Simulation summary

formula, space group, case, theory, remark, result
GaAl3N3As, P3m1, "neutral As vacancy, 32-atom cell", r2SCAN, -, average displacement of first-nearest-neighbor atoms away from the defect site -0.256 Å; greatest distance moved by any host atom 0.343 Å
PdZr2Si2, "Immm, No. 71", "neutral palladium-on-silicon antisite, 35-atom supercell", r2SCAN, -, average displacement of first-nearest-neighbor atoms away from the defect site 0.089 Å; greatest distance moved by any host atom 0.109 Å
Ga2Au3Ba, "P6/mmm, No. 191", "neutral gold vacancy, 36-atom supercell", r2SCAN, -, average displacement of first-nearest-neighbor atoms away from the defect site -0.017 Å; greatest distance moved by any host atom 0.208 Å
Mo2WTa, "P4/mmm, No. 123", "neutral tungsten-on-molybdenum antisite, 32-atom supercell", r2SCAN, doubtful: the result may have an error that comes from the set-up or the analysis, average displacement of first-nearest-neighbor atoms away from the defect site 0.001 Å